Simulation summary

Task: estimate the r2SCAN result for TaRuCo (space group P63/mmc) (remark: without LO-TO splitting).
Answer: highest phonon wavenumber at q = 0 (without LO–TO splitting) 270 cm-1

Task: estimate the PBEsol result for the (010) TiNbAl6 surface (space group C2/m) (9.5 Å thick).
Answer: E_surf 2.10 J m-2

Task: estimate the PBEsol result for the (001) ordered Zr0.4Ti0.6C surface (space group Immm) (7.9 Å thick).
Answer: electronic density of states near the Fermi level (within about 0.2 eV) 0.353 states/eV per atom

Task: estimate the r2SCAN-L result for the neutral Va_Ca defect in CaPd3S4 (space group Pm-3n) (periodic cell with 32 atoms) (remark: doubtful: the moment doesn't fit the electron count, so bands are partly filled on this k-mesh).
Answer: total spin magnetic moment of the cell 1.334 Bohr magnetons and largest atomic spin magnetic moment 0.065 Bohr magnetons

Task: estimate the TASK result for the (100) AlB5N6 surface (space group C2) (4.0 Å thick).
Answer: electron affinity (EA) 5.41 eV

Q: What does PBEsol give for the (110) surface of Ca2PtPd (space group Fm-3m) (9.7 Å film)?
A: The calculated band-gap energy is 0.00 eV.

Q: What does HSE12s give for the (10-10) Sc3Pt4In surface (space group R-3m) (4.0 Å thick)?
A: The calculated band-gap energy is 0.00 eV.

Task: estimate the mTASK result for LuAlH5F (space group I4mm).
Answer: conduction-band effective mass 0.91 m_e